Calculated properties

| Compound | System | Method | Remark | Energy change from the stoichiometric interface (relative to F2 at 0 K, uncorrected) [eV per F added] |
|---|---|---|---|---|
| short-circuited TiN(111)/Pca2_1-ZrO<sub>2</sub>(001)/TiN(111) heterostructure with each electrode terminated by its Ti plane | 8 cation planes thick, rock-salt TiN strained to fit the film, abrupt single-domain model, polarization counted from cubic fluorite, with 1/2 F added for each outermost cation at its top interface, polarized away from the top interface | r2SCAN+rVV10 | not checked against measurements; includes any change in the interface's reconstruction | -4.82 |